Within DFT-LDA, TiW (1 0 0) (space group Cmmm) (4.7 Å film) is found to have a surface formation energy of 2.99 J/m^2.
Within rigid-ion Morse (force field), ordered Mg0.8Zn0.2O (1 1 0) (space group C2/m) (8.5 Å film) is found to have a surface formation energy of 2.31 J/m^2.